First-principles data

With r2SCAN, we obtain for ZnCrPuO6 (P-31c) a magnetisation μ_0M of 0.46 T.
Calculations on tetragonal Sc2WIr5B2 (P4/mbm) with r2SCAN yield an occupation n_3d per Sc atom of 1.8, an occupied Sc 3d band center relative to the Fermi level of -3.34 eV, an occupation n_5d per W atom of 4.8, an occupied W 5d band center relative to the Fermi level of -3.97 eV, an occupation n_5d per Ir atom of 7.9 and an occupied Ir 5d band center relative to the Fermi level of -3.94 eV.
With r2SCAN, we obtain for hexagonal Zr6SiAs2 (P-62m) an occupation n_4p per As atom of 3.8 and an occupied As 4p band center relative to the Fermi level of -4.14 eV.
With r2SCAN, we obtain for tetragonal Hf3FePd12 (P4/mmm) an absolute local spin moment on Fe including SOC of 3.67 μB.
Calculations on orthorhombic Mn3Sb2O4Br4 (Cmce) with r²SCAN+U+rVV10 yield a shortest Sb–O distance of 1.94 Å, a shortest Mn–O distance of 1.99 Å and a shortest Mn–Br distance of 2.71 Å.
Calculations on orthorhombic RbPtWO6 (Imma) with r2SCAN yield an occupation n_4p per Rb atom of 6.0, an occupied Rb 4p band center relative to the Fermi level of -9.38 eV, an occupation n_5d per Pt atom of 7.3, an occupied Pt 5d band center relative to the Fermi level of -4.44 eV, an occupation n_5d per W atom of 3.1 and an occupied W 5d band center relative to the Fermi level of -4.82 eV.
Calculations on trigonal RbNaSnF6 (P-31c) with r2SCAN yield a Na NQCC (absolute value) of 1.44 MHz, a highest ν_NQR(Na) of 0.718 MHz, a V_zz at the Sn nucleus of 1.66 ×10²¹ V/m², a Sn quadrupolar asymmetry parameter η_Q of 0.00, a V_zz at the F nucleus of 10.7 ×10²¹ V/m² and a F quadrupolar asymmetry parameter η_Q of 0.07.
With r2SCAN, we obtain for Ca2NiCuN (P4/mmm) a V_zz at the N nucleus of -0.39 ×10²¹ V/m², a N quadrupolar asymmetry parameter η_Q of 0.00, a N NQCC (absolute value) of 0.191 MHz and a highest ν_NQR(N) of 0.143 MHz.
Calculations on elpasolite Cs2KFeF6 with r²SCAN+U yield an E_above_hull of 0.0 meV per atom and a density of 4.26 g cm⁻³.
With r²SCAN+U, we obtain for monoclinic Ni2PdF8 (C2/m) a valence-band separation E_v1 − E_v2 within the VBM spin channel of 0.01 eV.
Calculations on trigonal Ba4LaTiNb3O15 (P3m1) with r2SCAN yield an effective mass of electrons of 1.90 mₑ.
Calculations on rhombohedral Bi3As (R3m) with r²SCAN+rVV10 yield a Drude plasma energy ħΩ_p of 1.76 eV, an RMS Fermi velocity of 6.15 ×10⁵ m/s, a ρ_0 × λ of 106 ×10⁻¹⁶ Ω m², a lowest Drude plasma frequency of 1.68 eV, a Drude plasma energy (maximum over directions) of 1.80 eV and a product of resistivity and electron mean free path along the most favourable axis of 97.4 ×10⁻¹⁶ Ω m².